Simulation summary

Calculations on a top Al atom (originally bonded to 3 O and 3 F) carrying 2 SCH3 (the surface has 2 F fewer) on fluorinated α-Al2O3(0001) with 15.3×10¹⁴ F/cm² (1.37 nm² surface cell) with r2SCAN+rVV10 (remark: a state may be metastable) yield a Bader charge of the Al atom of 2.54 e, a total Bader charge of the ligands of -1.48 e, an outward displacement of the Al atom of 0.14 Å, a length of the Al atom's shortest bond to the surface of 1.79 Å and a number of the Al atom's remaining bonds to the surface of 4.